DFT (LDA) run on AlIn3Sb2Te6 (space group C2/m) finished: mixing enthalpy with respect to R-3m InSbTe2 and R-3m InAlTe2 = 11.31 meV atom⁻¹